First-principles data

YRh3P [I4mm], (100) surface, 7.9 Å film
functional: r²SCAN
surface formation energy: 1.79 J/m2